1. AlC2Ta3 MAX phase, Ga atom occupying an Al lattice site, 1 of 8 replaced: DFT (PBE) (remark: doubtful: it includes the strain energy of another functional's geometry) substitution energy 0.12 eV
2. Cl2ORu [Immm, No. 71], atomically thin sheet, number of layers: 3: PBE+D3(BJ) mean distance to the nearest neighbour 2.113 Å, height between the outermost atoms 14.59 Å, mean spacing of the layers 5.682 Å
3. AlInN4Sc2 [R-3m, No. 166], neutral Sc vacancy, 32 atoms per supercell, pure elements as reference: DFT (PBE) (remark: doubtful: it includes the strain energy of another functional's geometry) formation energy 8.79 eV
4. AgGeSc(10-10) surface [P-62m, No. 189], film thickness 9.8 Å: DFT (PBEsol) mean distance to the nearest neighbour 2.671 Å, distance between the film's outermost nuclei 8.742 Å, shortest distance between two atoms 2.582 Å
5. zincblende GeSi(110) surface [F-43m, No. 216], 17.7-Å-thick slab passivated with hydrogen: DFT-LDA ionization potential 4.52 eV
6. beta-trisilicon tetranitride(0001) surface [P63/m, No. 176], film thickness 5.9 Å: PET-MAD-S 1.6+D3(BJ) (machine-learned potential) surface energy 3.12 J/m2 [measured: Si3N4 (phase not stated): mean surface energy 1.8 J/m² (clean powder)]
7. Ge3Si7 [P1, No. 1]: DFT (PBE) calculated widest gap near the Fermi level 0.541 eV, calculated gap between filled and empty levels 0.541 eV [measured: Si0.70Ge0.30 (alloy, amorphous): optical gap 1.5 eV (film, hydrogenated (a-Si1-xGex:H))]
8. tetragonal SrTiO3 [I4/mcm], neutral Sr vacancy, 40-atom cell, from the pure elements: PET-OMat-S (machine-learned potential) formation energy 8.04 eV
9. NbTi3C2Si2 [Pmm2]: DFT-LDA density of states within about 0.4 eV of the Fermi level 0.657 states/eV per atom
10. chalcopyrite ZnGeP2 [I-42d]: DFT (PBEsol) formation energy -0.21 eV/atom [measured: formation enthalpy -96.7 kJ/mol]
11. Cd2ZnS2Se [I-4m2], (100) surface, 8.1 Å film: vdW-DF-cx ionization potential 5.81 eV
12. CdMgSTe [P3m1, No. 156]: DFT (PBEsol) calculated band gap 0.57 eV